With r2SCAN ΔSCF on r2SCAN+rVV10 geometries, we obtain for a surface Co atom (bonded to H and 9 Co; level with the adsorbate-free surface's top heavy atom; one of 2 alike) beside reacted PH3 (split into PH2 (on Co) and H (on Co)) on bare Co(0001) surface (coverage = 1.19/nm2) (remark: its lab check passed, but had no case like this; other products may be lower; about the mean of a spin-split line) a ΔBE(Co 2p3/2) vs. the substrate peak of -0.03 eV, a Co 2p3/2 initial-state shift vs. the substrate line of -0.05 eV and a final-state contribution to the Co 2p3/2 core-level shift relative to the substrate peak of 0.02 eV.

Calculations on an O atom (bonded to 1 In and 3 Zn; 2.99 Å from the defect) at an O vacancy (charge 0; the missing O was bonded to 2 In and 2 Zn; nearest metals Zn at 2.1 Å, In at 2.3 Å, Zn at 2.3 Å, In at 2.5 Å and Zn at 2.9 Å) in In-Ga-Zn oxide (amorphous, 5:1:6 metal atomic ratio) with DFT-r2SCAN (remark: such values missed their lab check; a learned potential made the glass; it may ionize in a larger cell; the sign means little, as η is near 1) yield a ¹⁷O quadrupole coupling constant (C_Q) of -2.39 MHz and a η (EFG) of 0.93.

Calculations on SiF3CH3 adsorbed on W(110) with r2SCAN+rVV10//rev-vdW-DF2 (remark: the same calculation in rev-vdW-DF2 missed its lab check on binding energies) yield a Gibbs adsorption energy within the harmonic approximation at 200 °C and 10 Pa of 0.69 eV, a Gibbs adsorption energy within the harmonic approximation at 300 °C and 10 Pa of 0.91 eV and a Gibbs adsorption energy within the harmonic approximation at 400 °C and 10 Pa of 1.13 eV.

Calculations on gas-phase negative ion formation via e⁻ + MoO2ClBr → MoO2Cl⁻ + Br with CCSD(T)//ωB97X-D3(BJ) (remark: not checked against measurements; some of this molecule's thresholds have a large triples correction; a ground state's spin is unsure) yield a reaction threshold energy from thermochemistry at 0 K of 1.17 eV.

Calculations on the surface reaction NH2NH_ads → NH2N_ads + H_ads on single-crystal Rh(111) with optB88-vdW//rev-vdW-DF2 (remark: the same calculation in rev-vdW-DF2 missed its lab check) yield a transition-state energy relative to the adsorbed reactant of 1.28 eV.

Calculations on Cl on O's site next to a vacancy of Al in alpha-Al2O3 [R-3c] (charge -1, spin 1/2, about C1 symmetry, nucleus: O with 3 Al at 1.88 to 1.95 Å, with the most spin) with DFT-HSE06 yield an isotropic part of the ¹⁷O hyperfine tensor of -58.2 MHz, a uniaxial hyperfine constant b of the oxygen-17 nucleus (A∥ = a + 2b) of -121 MHz, a ¹⁷O C_Q of -12.7 MHz, a quadrupole asymmetry parameter of 0.22, a local spin population from Voronoi analysis of 0.769 electrons and a s-orbital spin population in the atom's PAW sphere of 0.013 electrons.

With rev-vdW-DF2//r2SCAN+rVV10, we obtain for bis(ethylcyclopentadienyl)ruthenium adsorbed on a full inhibitor layer of hexamethyldisilazane (bound by SiMe3(NHSiMe3) → Si2C6H18N* + ½ H2; 1.7 per nm²), less one molecule per cell, on pristine (100) surface of TiN (slab cell with a surface area of 1.78 nm²) (remark: not checked against measurements) a molecular adsorption energy, E(surface + molecule) − E(surface) − E(molecule) of -1.16 eV.

With ωB97M-V//ωB97X-D3(BJ), we obtain for gaseous ScFCl (name: chlorofluoroscandium) (remark: not checked against measurements) an adiabatic EA of 1.24 eV.

Calculations on a cluster of 6 copper atoms on the ruthenium (0001) surface with a quarter monolayer of oxygen ordered (2×2) in hcp hollow sites (most stable isomer not lying flat on the surface) with r2SCAN+rVV10 (remark: the slab's magnetism may be an artefact) yield a minimum Cu-Cu interatomic distance in the cluster of 2.36 angstrom, a d_min to surface O of 2.00 angstrom, a net Bader charge of the cluster of 0.91 e, a total Hirshfeld spin moment of the cluster of 0.0 μB and a cluster–support adhesion energy, E_adh (gas-phase cluster fixed in the adsorbed geometry as reference, positive for binding) of 9.68 eV.

With DFT-r2SCAN, we obtain for an Al atom (bonded to 1 O at 1.90 Å and 7 Ti at 2.73 to 3.10 Å; in the electrode's outer plane) in a stack of monoclinic HfO2(001) sandwiched between Ti3AlC(001) electrodes (remark: one small model of the interface; the stack's own moments are left out) a ground-state net Bader charge on the aluminum atom of -0.22 e.

With LAK on r2SCAN geometries, we obtain for an In atom (neighbours O at 2.07, 2.14, 2.18, 2.22, 2.31 and 2.32 Å; nearest metal Zn at 2.99 Å; 4.77 Å from the defect) at an O vacancy holding one H (charge 0; as H on metal; the missing O was bonded to 2 In and 2 Zn; nearest metals In at 1.9 Å, Zn at 2.0 Å, Zn at 2.2 Å, In at 2.7 Å and Zn at 3.5 Å) in In-Ga-Zn oxide (amorphous, 1:1:2 metal atomic ratio) (remark: a learned potential made the glass; this form is never the stable one in HSE06) a s-orbital spin population in the atom's PAW sphere of 0.002 electrons, a p spin population ρ_p inside the atom's PAW sphere of 0.000 electrons and a d spin density integrated over the atom's PAW sphere of 0.000 electrons.

With optB88-vdW//r2SCAN+rVV10, we obtain for the reaction MoF6 → MoF5* + F* (opening one of the surface's Si-N bonds) on amorphous Si2N2O with surface coverages of 1.7 nm⁻² for NH2, 3.4 nm⁻² for OH and 3.4 nm⁻² for NH (slab cell with a surface area of 1.18 nm²) (remark: r2SCAN+rVV10 missed its lab check on barriers; a higher saddle may lie on the way; its edge-sharing tetrahedra may be unusually reactive; one patch of a glass that a learned potential made; the slab has a lower form) a transition-state energy relative to the separated reactants of 0.33 eV.